Simulation summary

Compound	System	Theory	Remark	Result
hydroxylated (0001) surface of α-quartz SiO2 with 9.7 geminal Si-OH groups per nm²	etch step (*O)SiCl3 + HCl(g) → *OH + SiCl4(g) (HCl breaking the last Si-O back bond; once the site has reacted with 1 HCl), 1.44 nm² surface cell	HSE06-D3(BJ)//r2SCAN+rVV10	-	theoretical HOMO–LUMO gap of the thin slab before the step, including surface states 7.47 eV; slab valence band maximum (VBM) including surface states, relative to vacuum, before reaction -8.95 eV; slab conduction band minimum (CBM) including surface states, relative to vacuum, before reaction -1.47 eV; theoretical band gap of the thin slab at the transition state, including surface states 6.07 eV; theoretical Eg (thin slab with surface states, after the step, any gaseous product desorbed) 7.42 eV; vacuum-aligned highest occupied level of the product slab, free of gaseous products -9.06 eV
clean AlN(10-10)	reaction N2H4(g) → N2H3* + H* (dissociative adsorption; N2H3 goes to the Al atom and H to the N atom) at two top atoms that face each other across a trough (bare Al and bare N), 1.23 nm² cell	HSE06-D3(BJ)//r2SCAN+rVV10	its k-points omit Γ, so the gap may be too wide	theoretical HOMO–LUMO gap of the thin slab before reaction (including surface states) 4.16 eV; highest occupied orbital energy E_HOMO of the unreacted slab (vacuum level at zero) -6.33 eV; lowest unoccupied orbital energy of the unreacted slab on the vacuum scale -2.16 eV; theoretical thin-slab band gap including surface states at the transition state 3.70 eV; theoretical post-reaction bandgap of the thin slab with surface states included and the products still adsorbed 3.43 eV